Relaxed structures from a DFT study of interstitial W in GaAl3P4 (P-43m)

They can include metastable forms and reference structures, such as a clean host or a free molecule. Learned potentials proposed many of the starting structures, and made any amorphous part.

A periodic cell (Al18Ga6P24W, charge +2, net moment 2 μB), relaxed in HSE06:
49
Lattice="-5.4726 -5.4726 5.4726 -5.4726 5.4726 5.4726 -5.4726 0 -10.9453" pbc="T T T"
P -6.819 1.378 -6.845
Al -8.35 -2.578 -5.646
Ga -5.479 0.004 -5.459
Al -8.221 2.743 -5.508
P -9.473 -4.087 -4.131
P -6.833 -1.458 -4.113
P -12.294 -1.352 -4.107
P -9.569 1.374 -4.116
P -12.27 4.129 -4.098
Al -10.936 -2.751 -2.776
Al -8.181 0.012 -2.774
Al -2.677 0.055 -2.751
Al -10.94 2.738 -2.744
Al -5.308 -2.576 -2.587
P -9.503 -1.425 -1.454
P -6.843 1.378 -1.385
P -4.006 -1.241 -1.283
P -12.355 1.41 -1.342
P -9.629 4.06 -1.309
Ga -10.855 -0.17 -0.125
Al -8.182 -2.753 -0.019
Ga -16.369 -0.012 -0.029
Ga -5.482 0.058 0.03
Al -8.195 2.742 0.005
P -6.861 -1.351 1.337
W -12.272 1.364 1.329
P -6.836 4.127 1.346
P -9.565 -4.098 1.357
P -12.33 -1.381 1.384
P -9.624 1.411 1.388
P -4.09 1.417 1.36
Al -10.913 -2.729 2.75
Al -5.488 -2.725 2.688
Al -8.227 -0.005 2.733
Al -2.705 0.054 2.69
Al -5.476 2.755 2.716
Al -13.746 -0.141 2.827
P -4.185 -1.244 3.997
P -12.267 1.385 4.018
P -6.788 -4.076 4.112
P -9.55 -1.378 4.094
P -6.87 1.403 4.069
Ga -10.902 -0.018 5.443
Al -8.179 -2.723 5.466
Ga -5.516 0.057 5.462
Al -8.169 2.754 5.493
P -9.564 1.384 6.823
Al -8.222 -0.01 8.203
P -9.568 -1.375 9.552

A periodic cell (Al18Ga6P24W, charge +1, net moment 1 μB), relaxed in HSE06:
49
Lattice="-5.4726 -5.4726 5.4726 -5.4726 5.4726 5.4726 -5.4726 0 -10.9453" pbc="T T T"
P -6.816 -1.348 -9.583
P -6.819 1.394 -6.856
Al -8.297 -2.576 -5.589
Ga -5.481 0.027 -5.455
Al -8.21 2.753 -5.492
P -9.478 -4.101 -4.117
P -12.304 -1.359 -4.112
P -6.836 -1.394 -4.109
P -9.58 1.392 -4.109
Al -10.923 -2.745 -2.787
Al -8.183 0.032 -2.771
Al -2.687 0.046 -2.757
Al -5.346 -2.575 -2.66
Al -13.679 -0.004 -2.736
Al -10.968 2.738 -2.735
P -9.499 -1.419 -1.449
P -6.842 1.394 -1.377
P -4.022 -1.269 -1.307
P -12.354 1.402 -1.341
P -9.644 4.057 -1.3
Ga -10.847 -0.151 -0.112
Al -8.155 -2.752 -0.033
Ga -16.362 -0.007 -0.011
Ga -5.481 0.046 0.015
Al -8.203 2.745 0.019
P -6.842 -1.361 1.35
W -12.282 1.362 1.334
P -6.826 4.126 1.349
P -9.549 -4.079 1.351
P -12.335 -1.367 1.389
P -9.607 1.403 1.383
P -4.09 1.4 1.36
Al -10.923 -2.72 2.733
Al -5.477 -2.741 2.698
Al -8.227 -0.002 2.716
Al -2.708 0.042 2.705
Al -5.471 2.75 2.719
Al -13.761 -0.146 2.824
P -4.171 -1.273 4.021
P -12.277 1.372 4.002
P -6.797 -4.091 4.113
P -9.552 -1.375 4.088
P -6.859 1.387 4.069
Ga -10.92 -0.008 5.428
Al -8.186 -2.729 5.461
Ga -5.503 0.048 5.47
Al -8.177 2.741 5.482
P -9.563 1.369 6.82
P -9.563 -1.374 9.555

A periodic cell (Al18Ga6P24W), relaxed in HSE06:
49
Lattice="-5.4726 -5.4726 5.4726 -5.4726 5.4726 5.4726 -5.4726 0 -10.9453" pbc="T T T"
Al -8.19 0.018 -8.222
P -6.84 1.376 -6.835
Al -8.305 -2.653 -5.575
Al -8.21 2.752 -5.468
Ga -5.499 -0.013 -5.442
P -9.523 -4.114 -4.11
P -12.32 -1.379 -4.093
P -6.845 -1.434 -4.1
P -9.576 1.372 -4.101
P -12.296 4.105 -4.099
Al -10.938 -2.772 -2.765
Al -8.181 -0.006 -2.768
Al -2.712 0.019 -2.754
Al -13.691 -0.004 -2.723
Al -10.964 2.713 -2.723
Al -5.366 -2.655 -2.645
P -9.523 -1.424 -1.429
P -12.369 1.395 -1.364
P -6.843 1.375 -1.378
P -4.049 -1.299 -1.309
P -9.633 4.052 -1.307
Ga -10.848 -0.106 -0.107
Al -8.185 -2.774 -0.017
Ga -16.384 -0.006 -0.002
Ga -5.494 0.023 0.021
Al -8.214 2.716 0.018
W -12.292 1.335 1.345
P -9.576 -4.099 1.368
P -12.348 -1.363 1.399
P -6.862 -1.374 1.365
P -9.585 1.395 1.406
P -4.103 1.381 1.375
P -6.836 4.101 1.357
Al -10.947 -2.719 2.731
Al -5.489 -2.747 2.711
Al -8.235 -0.003 2.738
Al -5.482 2.736 2.738
Al -13.769 -0.097 2.829
P -4.168 -1.302 4.049
P -6.825 -4.106 4.106
P -9.568 -1.386 4.103
P -12.294 1.362 4.051
P -6.86 1.37 4.1
P -4.103 4.09 4.097
Ga -10.938 -0.009 5.443
Al -8.201 -2.743 5.471
Ga -5.503 0.023 5.493
Al -8.194 2.732 5.495
P -9.578 1.358 6.835

A periodic cell (Al18Ga6P24W, charge +4, net moment 2 μB), relaxed in HSE06:
49
Lattice="-5.4726 -5.4726 5.4726 -5.4726 5.4726 5.4726 -5.4726 0 -10.9453" pbc="T T T"
P -6.855 1.358 -6.837
Al -8.408 -2.55 -5.593
Ga -5.482 0.019 -5.478
Al -8.266 2.73 -5.511
P -9.478 -4.139 -4.122
P -6.85 -1.445 -4.122
P -9.609 1.354 -4.12
P -4.121 1.357 -4.108
P -12.308 4.096 -4.084
Al -10.989 -2.779 -2.781
Al -8.216 0.025 -2.778
Al -2.7 0.039 -2.744
Al -10.98 2.706 -2.749
Al -5.464 2.73 -2.712
Al -5.375 -2.537 -2.566
P -9.478 -1.497 -1.508
P -6.871 1.355 -1.385
P -4.009 -1.271 -1.276
P -12.372 1.335 -1.282
P -9.679 3.998 -1.285
Ga -10.825 -0.256 -0.192
Al -8.203 -2.784 -0.003
Ga -5.5 0.034 0.027
Al -8.211 2.715 0.015
P -6.878 -1.38 1.322
W -12.277 1.339 1.316
P -6.876 4.109 1.349
P -12.329 -1.341 1.354
P -9.706 1.331 1.367
P -4.118 1.391 1.359
Al -5.524 -2.762 2.69
Al -8.241 -0.066 2.743
Al -2.737 0.034 2.689
Al -5.514 2.721 2.703
Al -13.824 -0.178 2.868
P -4.215 -1.277 3.98
P -12.293 1.337 3.989
P -6.817 -4.095 4.129
P -9.574 -1.412 4.1
P -6.903 1.373 4.05
P -4.138 4.062 4.078
Ga -5.546 0.028 5.447
Ga -5.484 5.401 5.425
Al -8.205 -2.75 5.481
Ga -10.901 -0.073 5.468
Al -8.188 2.708 5.494
P -6.842 -1.367 6.838
P -9.592 1.362 6.829
Al -8.275 -0.062 8.195

A periodic cell (Al18Ga6P24W, charge +6), relaxed in HSE06:
49
Lattice="-5.4726 -5.4726 5.4726 -5.4726 5.4726 5.4726 -5.4726 0 -10.9453" pbc="T T T"
P -6.936 1.325 -6.839
Al -8.245 -2.745 -5.727
Ga -5.299 0.192 -5.682
Al -8.273 2.732 -5.493
P -9.63 1.366 -4.157
P -9.551 -4.083 -4.075
P -6.891 -1.417 -4.085
P -4.145 1.333 -4.052
Al -11.21 -2.744 -2.77
W -8.222 -2.737 -2.751
Al -10.963 2.734 -2.798
Al -2.724 -0.019 -2.725
Al -8.224 0.228 -2.748
Al -5.486 2.733 -2.701
P -6.9 -4.081 -1.42
P -9.557 -1.422 -1.411
P -12.304 1.334 -1.447
P -9.617 4.026 -1.352
P -4.079 -1.349 -1.332
P -6.817 1.366 -1.339
Ga -5.46 -0.009 0.009
Al -8.172 2.733 -0.003
Al -8.201 -2.744 0.23
Ga -11.14 0.189 0.177
P -12.301 -1.446 1.326
P -9.51 1.327 1.344
P -4.132 1.367 1.35
P -1.407 -1.382 1.384
P -6.807 -1.347 1.389
P -6.873 4.09 1.382
Al -5.487 -2.769 2.723
Al -13.695 -0.235 2.723
Al -2.802 -0.015 2.675
Al -10.71 2.729 2.744
Al -5.488 2.694 2.722
Al -8.171 -0.015 2.773
P -6.87 -4.079 4.085
P -9.564 -1.387 4.063
P -4.166 -1.348 4.058
P -6.842 1.368 4.098
P -4.098 4.086 4.063
Ga -5.717 5.238 5.229
Ga -5.511 -0.009 5.436
Al -8.248 -2.773 5.467
Al -8.196 2.7 5.455
Ga -10.723 -0.236 5.688
P -6.893 -1.348 6.779
P -9.576 1.394 6.837
Al -8.249 -0.019 8.17

A periodic cell (Al18Ga6P24W, charge +5, net moment 1 μB), relaxed in HSE06 with forces of up to 0.14 eV/Å left:
49
Lattice="-5.4726 -5.4726 5.4726 -5.4726 5.4726 5.4726 -5.4726 0 -10.9453" pbc="T T T"
P -6.86 -1.374 -9.549
P -6.919 1.349 -6.827
Al -8.249 -2.755 -5.666
Ga -5.331 0.165 -5.643
Al -8.259 2.737 -5.472
P -9.588 -4.068 -4.082
P -6.848 -1.385 -4.088
P -9.61 1.361 -4.13
P -4.126 1.339 -4.047
Al -11.154 -2.746 -2.761
Al -10.952 2.735 -2.779
W -8.182 -2.726 -2.724
Al -2.708 -0.005 -2.706
Al -8.202 0.208 -2.716
Al -5.468 2.742 -2.697
P -6.869 -4.09 -1.396
P -9.57 -1.389 -1.371
P -12.311 1.355 -1.431
P -9.602 4.048 -1.353
P -4.071 -1.352 -1.332
P -6.799 1.38 -1.327
Ga -5.444 -0.002 0.02
Al -8.169 2.744 0.003
Ga -11.103 0.142 0.119
Al -8.222 -2.701 0.214
P -12.294 -1.429 1.345
P -9.506 1.321 1.336
P -6.796 -1.347 1.399
P -4.116 1.38 1.367
P -6.863 4.103 1.387
Al -5.468 -2.749 2.745
Al -13.699 -0.189 2.711
Al -2.779 -0.002 2.696
Al -10.713 2.746 2.718
Al -5.473 2.719 2.735
Al -8.16 -0.001 2.774
P -6.855 -4.062 4.107
P -9.554 -1.37 4.074
P -4.136 -1.338 4.082
P -6.826 1.382 4.105
Ga -5.658 5.302 5.297
Al -8.233 -2.747 5.487
Ga -5.5 -0.002 5.452
Al -8.18 2.716 5.467
Ga -10.752 -0.18 5.658
P -6.875 -1.339 6.809
P -9.567 1.409 6.845
Al -8.242 -0.009 8.184
P -9.562 -1.374 9.562

A periodic cell (Al18Ga6P24W, charge +3, net moment 3 μB), relaxed in DD-RSH-CAM:
49
Lattice="-5.4726 -5.4726 5.4726 -5.4726 5.4726 5.4726 -5.4726 0 -10.9453" pbc="T T T"
P -6.859 1.361 -6.834
Al -8.398 -2.595 -5.638
Ga -5.499 -0.002 -5.464
Al -8.254 2.741 -5.502
P -9.508 -4.136 -4.121
P -6.864 -1.472 -4.111
P -9.59 1.357 -4.115
P -4.122 1.359 -4.11
P -12.307 4.095 -4.081
Al -10.98 -2.781 -2.774
Al -8.212 0.003 -2.776
Al -2.706 0.031 -2.751
Al -10.977 2.695 -2.748
Al -5.324 -2.596 -2.589
P -9.495 -1.488 -1.492
P -6.866 1.361 -1.404
P -4.02 -1.275 -1.284
P -12.378 1.35 -1.32
P -9.68 3.991 -1.284
Ga -10.81 -0.187 -0.18
Al -8.207 -2.785 -0.014
Ga -5.502 0.034 0.022
Al -8.209 2.7 0.007
P -6.888 -1.38 1.327
W -12.319 1.344 1.344
P -6.875 4.098 1.347
P -12.344 -1.327 1.368
P -9.657 1.348 1.376
P -4.115 1.392 1.361
Al -5.522 -2.756 2.685
Al -10.94 -2.732 2.745
Al -8.241 -0.049 2.745
Al -2.739 0.032 2.694
Al -5.51 2.721 2.709
Al -13.841 -0.164 2.882
P -4.216 -1.277 3.987
P -12.298 1.339 4.009
P -6.822 -4.099 4.111
P -9.566 -1.414 4.096
P -6.901 1.377 4.063
P -4.132 4.06 4.073
Ga -5.473 5.414 5.429
Al -8.203 -2.754 5.473
Ga -10.91 -0.062 5.456
Ga -5.542 0.032 5.459
Al -8.193 2.72 5.496
P -6.849 -1.376 6.844
P -9.59 1.362 6.829
Al -8.269 -0.051 8.198

A periodic cell (Al18Ga6P24W, charge +2, net moment 2 μB), relaxed in DD-RSH-CAM:
49
Lattice="-5.4726 -5.4726 5.4726 -5.4726 5.4726 5.4726 -5.4726 0 -10.9453" pbc="T T T"
P -6.822 1.382 -6.847
Al -8.35 -2.577 -5.646
Ga -5.479 0.004 -5.459
Al -8.22 2.745 -5.507
P -9.473 -4.084 -4.127
P -6.836 -1.458 -4.11
P -12.297 -1.353 -4.104
P -9.567 1.378 -4.113
P -12.273 4.124 -4.094
Al -10.936 -2.75 -2.777
Al -8.181 0.013 -2.775
Al -2.677 0.055 -2.752
Al -10.941 2.735 -2.741
Al -5.308 -2.576 -2.588
P -9.495 -1.432 -1.461
P -6.846 1.382 -1.389
P -4.001 -1.243 -1.285
P -12.355 1.409 -1.339
P -9.626 4.056 -1.312
Ga -10.851 -0.173 -0.129
Al -8.182 -2.753 -0.018
Ga -16.369 -0.013 -0.028
Ga -5.482 0.059 0.029
Al -8.197 2.74 0.005
P -6.865 -1.353 1.34
W -12.277 1.367 1.334
P -6.84 4.123 1.35
P -9.563 -4.094 1.36
P -12.329 -1.379 1.383
P -9.626 1.409 1.388
P -4.086 1.42 1.362
Al -10.913 -2.727 2.748
Al -5.488 -2.725 2.688
Al -8.23 -0.005 2.732
Al -2.704 0.055 2.69
Al -5.476 2.754 2.716
Al -13.746 -0.14 2.828
P -4.182 -1.246 3.992
P -12.269 1.389 4.018
P -6.791 -4.074 4.109
P -9.546 -1.381 4.091
P -6.874 1.405 4.064
Ga -10.903 -0.019 5.444
Al -8.178 -2.723 5.466
Ga -5.516 0.058 5.461
Al -8.169 2.753 5.493
P -9.561 1.386 6.828
Al -8.221 -0.009 8.205
P -9.566 -1.379 9.549

A periodic cell (Al18Ga6P24W, charge +1, net moment 1 μB), relaxed in DD-RSH-CAM:
49
Lattice="-5.4726 -5.4726 5.4726 -5.4726 5.4726 5.4726 -5.4726 0 -10.9453" pbc="T T T"
P -6.819 -1.356 -9.571
P -6.824 1.395 -6.856
Al -8.291 -2.579 -5.586
Ga -5.477 0.024 -5.458
Al -8.212 2.755 -5.492
P -9.481 -4.099 -4.116
P -12.301 -1.359 -4.109
P -6.842 -1.389 -4.104
P -9.579 1.392 -4.108
Al -10.924 -2.746 -2.785
Al -8.188 0.032 -2.767
Al -2.686 0.047 -2.75
Al -5.35 -2.578 -2.665
Al -10.963 2.736 -2.729
P -9.502 -1.419 -1.452
P -6.844 1.395 -1.381
P -4.026 -1.276 -1.316
P -12.358 1.397 -1.346
P -9.631 4.059 -1.309
Ga -10.848 -0.145 -0.111
Al -8.163 -2.752 -0.036
Ga -16.366 -0.014 -0.009
Ga -5.477 0.047 0.014
Al -8.205 2.743 0.018
P -6.846 -1.366 1.343
W -12.285 1.368 1.337
P -9.547 -4.08 1.356
P -12.333 -1.367 1.387
P -9.602 1.398 1.386
P -4.087 1.41 1.362
P -6.835 4.123 1.353
Al -10.921 -2.718 2.734
Al -5.475 -2.732 2.697
Al -8.223 -0.009 2.717
Al -2.71 0.044 2.704
Al -5.474 2.752 2.719
Al -13.756 -0.139 2.819
P -4.158 -1.279 4.023
P -12.277 1.374 4.006
P -6.792 -4.084 4.109
P -9.546 -1.381 4.087
P -6.868 1.395 4.066
Ga -10.918 -0.013 5.43
Al -8.18 -2.727 5.461
Ga -5.503 0.049 5.463
Al -8.18 2.747 5.482
P -9.562 1.377 6.823
Al -8.211 -0.008 8.207
P -9.564 -1.378 9.552

A periodic cell (Al18Ga6P24W), relaxed in DD-RSH-CAM with forces of up to 0.11 eV/Å left:
49
Lattice="-5.4726 -5.4726 5.4726 -5.4726 5.4726 5.4726 -5.4726 0 -10.9453" pbc="T T T"
Al -8.19 0.018 -8.223
P -6.842 1.378 -6.838
Al -8.306 -2.652 -5.573
Al -8.207 2.754 -5.468
Ga -5.499 -0.013 -5.443
P -9.522 -4.112 -4.106
P -12.322 -1.382 -4.091
P -6.847 -1.435 -4.098
P -9.571 1.375 -4.099
P -12.297 4.101 -4.096
Al -10.938 -2.772 -2.765
Al -8.18 -0.006 -2.769
Al -2.711 0.019 -2.755
Al -13.688 -0.004 -2.721
Al -10.964 2.709 -2.721
Al -5.368 -2.653 -2.644
P -9.517 -1.429 -1.435
P -12.37 1.396 -1.358
P -6.845 1.378 -1.383
P -4.044 -1.301 -1.311
P -9.631 4.047 -1.309
Ga -10.847 -0.108 -0.109
Al -8.184 -2.775 -0.017
Ga -16.385 -0.007 -0.001
Ga -5.495 0.023 0.02
Al -8.215 2.712 0.019
P -9.573 -4.097 1.37
P -12.349 -1.358 1.4
P -6.865 -1.377 1.367
W -12.298 1.341 1.351
P -9.589 1.395 1.407
P -4.1 1.383 1.377
P -6.839 4.097 1.359
Al -10.948 -2.716 2.728
Al -5.489 -2.747 2.71
Al -8.237 -0.003 2.735
Al -5.481 2.735 2.738
Al -13.771 -0.096 2.831
P -4.166 -1.304 4.045
P -12.296 1.364 4.049
P -6.827 -4.104 4.104
P -9.566 -1.389 4.1
P -6.863 1.371 4.096
P -4.1 4.088 4.095
Ga -10.938 -0.009 5.444
Al -8.201 -2.743 5.47
Ga -5.503 0.024 5.493
Al -8.193 2.731 5.496
P -9.574 1.359 6.839

A periodic cell (Al18Ga6P24W, charge +4, net moment 2 μB), relaxed in DD-RSH-CAM:
49
Lattice="-5.4726 -5.4726 5.4726 -5.4726 5.4726 5.4726 -5.4726 0 -10.9453" pbc="T T T"
P -6.858 1.362 -6.84
Al -8.408 -2.551 -5.596
Ga -5.483 0.019 -5.477
Al -8.265 2.733 -5.509
P -9.475 -4.137 -4.119
P -6.854 -1.448 -4.118
P -9.606 1.357 -4.117
P -4.119 1.361 -4.104
P -12.311 4.092 -4.079
Al -10.99 -2.779 -2.782
Al -8.215 0.025 -2.779
Al -2.7 0.04 -2.745
Al -10.981 2.704 -2.746
Al -5.465 2.733 -2.713
Al -5.371 -2.538 -2.566
P -9.469 -1.506 -1.517
P -6.875 1.359 -1.389
P -4.003 -1.273 -1.277
P -12.375 1.337 -1.283
P -9.678 3.993 -1.286
Ga -10.822 -0.259 -0.198
Al -8.203 -2.785 -0.003
Ga -5.5 0.035 0.026
Al -8.213 2.714 0.016
P -6.882 -1.382 1.325
W -12.28 1.339 1.319
P -12.332 -1.34 1.357
P -9.705 1.333 1.369
P -4.114 1.395 1.362
P -6.881 4.105 1.352
Al -5.524 -2.762 2.689
Al -8.244 -0.066 2.741
Al -2.737 0.035 2.689
Al -5.515 2.721 2.702
Al -13.825 -0.18 2.87
P -4.212 -1.278 3.975
P -12.294 1.34 3.988
P -6.908 1.377 4.045
P -6.82 -4.092 4.127
P -9.571 -1.415 4.097
P -4.136 4.058 4.075
Ga -5.546 0.029 5.446
Ga -5.484 5.401 5.426
Al -8.204 -2.749 5.481
Ga -10.901 -0.073 5.468
Al -8.188 2.707 5.495
P -6.845 -1.368 6.841
P -9.589 1.365 6.833
Al -8.275 -0.061 8.198

A periodic cell (Al18Ga6P24W, charge +6), relaxed in DD-RSH-CAM:
49
Lattice="-5.4726 -5.4726 5.4726 -5.4726 5.4726 5.4726 -5.4726 0 -10.9453" pbc="T T T"
P -6.94 1.326 -6.84
Al -8.244 -2.747 -5.727
Ga -5.305 0.185 -5.676
Al -8.273 2.733 -5.493
P -9.628 1.369 -4.155
P -9.551 -4.084 -4.075
P -6.892 -1.419 -4.084
P -4.144 1.333 -4.047
Al -11.21 -2.746 -2.769
W -8.222 -2.738 -2.751
Al -10.963 2.734 -2.797
Al -2.723 -0.018 -2.723
Al -8.224 0.226 -2.748
Al -5.486 2.733 -2.701
P -12.306 1.335 -1.451
P -6.9 -4.082 -1.42
P -9.556 -1.424 -1.411
P -9.616 4.021 -1.353
P -4.075 -1.351 -1.334
P -6.819 1.369 -1.342
Ga -5.461 -0.009 0.01
Al -8.172 2.734 -0.002
Al -8.202 -2.746 0.23
Ga -11.134 0.182 0.171
P -12.302 -1.451 1.328
P -9.505 1.328 1.345
P -6.81 -1.35 1.392
P -1.408 -1.383 1.389
P -4.129 1.372 1.353
P -6.877 4.09 1.383
Al -5.487 -2.769 2.723
Al -13.695 -0.237 2.722
Al -2.802 -0.014 2.675
Al -10.71 2.727 2.743
Al -5.488 2.697 2.722
Al -8.171 -0.014 2.772
P -6.872 -4.074 4.084
P -9.562 -1.388 4.058
P -4.163 -1.351 4.054
P -6.844 1.372 4.095
Ga -5.711 5.246 5.237
Ga -5.512 -0.009 5.435
Al -8.249 -2.772 5.467
Al -8.194 2.702 5.456
Ga -10.729 -0.228 5.681
P -6.896 -1.35 6.781
P -9.573 1.399 6.838
Al -8.249 -0.018 8.169
P -9.568 -1.387 9.534

A periodic cell (Al18Ga6P24W, charge +5, net moment 1 μB), relaxed in DD-RSH-CAM with forces of up to 0.23 eV/Å left:
49
Lattice="-5.4726 -5.4726 5.4726 -5.4726 5.4726 5.4726 -5.4726 0 -10.9453" pbc="T T T"
P -6.862 -1.375 -9.546
P -6.925 1.352 -6.829
Al -8.248 -2.754 -5.666
Ga -5.331 0.167 -5.643
Al -8.26 2.738 -5.471
P -9.587 -4.069 -4.082
P -6.846 -1.385 -4.093
P -9.609 1.363 -4.129
P -4.124 1.342 -4.043
Al -11.155 -2.744 -2.76
Al -10.951 2.735 -2.78
W -8.182 -2.725 -2.724
Al -2.707 -0.004 -2.706
Al -8.203 0.206 -2.717
Al -5.468 2.742 -2.697
P -6.866 -4.092 -1.393
P -9.574 -1.388 -1.37
P -12.312 1.357 -1.436
P -9.601 4.044 -1.354
P -4.066 -1.354 -1.334
P -6.8 1.381 -1.33
Ga -5.443 -0.003 0.021
Al -8.168 2.743 0.003
Ga -11.103 0.145 0.123
Al -8.221 -2.703 0.213
P -12.296 -1.432 1.348
P -9.501 1.326 1.338
P -6.799 -1.349 1.402
P -4.114 1.383 1.37
P -6.867 4.1 1.391
Al -5.469 -2.75 2.744
Al -13.699 -0.191 2.713
Al -2.779 -0.002 2.696
Al -10.715 2.746 2.719
Al -5.473 2.72 2.735
Al -8.16 0 2.773
P -6.857 -4.058 4.105
P -9.551 -1.373 4.07
P -4.135 -1.342 4.077
P -6.829 1.385 4.102
Ga -5.656 5.303 5.298
Al -8.235 -2.748 5.486
Ga -5.502 -0.004 5.451
Al -8.178 2.717 5.468
Ga -10.753 -0.181 5.658
P -6.88 -1.342 6.81
P -9.565 1.413 6.847
Al -8.243 -0.008 8.183
P -9.558 -1.377 9.558
